Simulation summary

With r2SCAN, we obtain for the (001) surface of SrPd4In6 (I-42m) (10.0 Å film) a vacuum work function of 4.20 eV.
With WC, we obtain for the (101) surface plane of Zn3LaCa2 (#123) (10.3 Å film) a vacuum work function of 2.14 eV.
Calculations on a (110) surface slab of Sc5GeS4 (about 12 Å thick ({210} on the underlying cubic axes), with Lu for the outermost Sc) with PBEsol yield a vacuum work function of 2.58 eV.
Calculations on the (010) surface plane of NaO3 (#44) (13.5 Å film) with r2SCAN yield a vacuum work function of 5.53 eV.
With SCAN+rVV10, we obtain for the (10-10) surface plane of Mo3CsS3 (#176) (8.0 Å film) a vacuum work function of 2.78 eV.
With r2SCAN, we obtain for the (100) surface plane of ordered W0.8Mo0.2 (#87) (3.5 Å film) a vacuum work function of 4.36 eV.
Calculations on the (11-20) surface plane of NiFe4Mn2 (#166) (3.6 Å film) with PBEsol (remark: doubtful) yield a vacuum work function of 4.26 eV.
With r2SCAN, we obtain for the (11-20) surface of ScZrN2 (R-3m) (4.8 Å film) a vacuum work function of 2.50 eV.
Calculations on the (100) surface plane of FeNi3 (#129) (3.7 Å film) with HSE06 yield a vacuum work function of 4.03 eV.
Calculations on the (100) surface plane of In5ZnLa6 (#65) (8.2 Å film) with r2SCAN yield a vacuum work function of 3.41 eV.
With r2SCAN, we obtain for the (100) surface plane of AlCu2TeSe2 (#36) (5.9 Å film) a vacuum work function of 5.62 eV.
Calculations on the (0001) surface plane of Bi2Ti6N (#164) (4.8 Å film) with vdW-DF2 yield a vacuum work function of 4.23 eV.